Computed values

When In4Se3S (R3m) (under biaxial strain of +1% in the (0001) plane) is calculated with HSE06+D3(BJ), the mean atomic volume is 27.7 Å³ per atom.